HfO₁₅Pb₅Ti₄ [Cm, monoclinic] / r2SCAN / theoretical band gap: 2.27 eV
InIrTi₂ [P4/mmm, tetragonal] / r2SCAN / mean spins with what they induce (Ti): 0.67 μB